First-principles data

According to r2SCAN+rVV10, a free-standing (011) film of 3 cation layers cut from monoclinic (P21/c) HfO2 (bare) (remark: not checked against measurements) has an out-of-plane distance between metal-ion layers 1 and 2, numbered from the termination with the higher vacuum level of 1.408 Å and an out-of-plane distance between metal-ion layers 2 and 3, numbered from the termination with the higher vacuum level of 2.046 Å.
At the r2SCAN+rVV10 level, a t-ZrO2 (100) slab in vacuum (P42/nmc, 12 cation layers) (hkl relative to a 3.6 Å × 3.6 Å × 5.2 Å cell, unpassivated) (remark: not checked against measurements) shows an interlayer spacing between cation layers 1 and 2 (numbered from the surface, averaged over both faces) of 1.196 Å, an interlayer spacing between cation layers 2 and 3 (numbered from the surface, averaged over both faces) of 2.404 Å, an interlayer spacing between cation layers 3 and 4 (numbered from the surface, averaged over both faces) of 1.445 Å, an interlayer spacing between cation layers 4 and 5 (numbered from the surface, averaged over both faces) of 2.107 Å, an interlayer spacing between cation layers 5 and 6 (numbered from the surface, averaged over both faces) of 1.584 Å and an interlayer spacing between cation layers 6 and 7 (numbered from the surface, averaged over both faces) of 2.012 Å.
According to r2SCAN+rVV10, an unsupported 8-cation-layer (011) slab cleaved from ferroelectric o-Hf0.5Zr0.5O2 (Pca21) (polar axis c, Hf and Zr in alternate planes, with 1 × (O replaced by N on the positive face and H⁺ added on the negative face) per 37 Å² cell) (remark: not checked against measurements) has a d_1,2 (cation layers numbered from the P+ surface) of 1.283 Å, a d_2,3 (cation layers numbered from the P+ surface) of 2.007 Å, a d_3,4 (cation layers numbered from the P+ surface) of 1.716 Å, a d_4,5 (cation layers numbered from the P+ surface) of 1.843 Å, a d_5,6 (cation layers numbered from the P+ surface) of 1.736 Å and a d_6,7 (cation layers numbered from the P+ surface) of 1.876 Å.
According to r2SCAN+rVV10, a free-standing (101) film of 4 cation layers cut from anatase (I41/amd) TiO2 (at -2% biaxial strain, bare) (remark: not checked against measurements) has an interlayer spacing between cation layers 1 and 2 (numbered from the surface, averaged over both faces) of 3.576 Å and an interlayer spacing between cation layers 2 and 3 (numbered from the surface, averaged over both faces) of 3.554 Å.
At the r2SCAN+rVV10 level, an isolated slab of 6 cation layers cut parallel to the (-201) plane of β-Ga2O3 (space group C2/m) (indexed on a 12.2 × 3.0 × 5.8 Å cell, 2×1 cell, with 2 × (O replaced by NH) on each face per 45 Å² cell) (remark: not checked against measurements) shows an interlayer spacing between cation layers 1 and 2 (numbered from the surface, averaged over both faces) of 1.365 Å, an interlayer spacing between cation layers 2 and 3 (numbered from the surface, averaged over both faces) of 3.026 Å and an interlayer spacing between cation layers 3 and 4 (numbered from the surface, averaged over both faces) of 1.834 Å.